- AgCu2VSe4 (space group P-42m): r²SCAN C11 69.3 GPa, C12 18.0 GPa, C13 16.1 GPa, C33 56.4 GPa, C44 10.4 GPa, C66 18.4 GPa
- B4C (space group Cm): r²SCAN C11 522 GPa, C12 97.3 GPa, C13 92.5 GPa, C22 569 GPa, C23 88.6 GPa, C33 577 GPa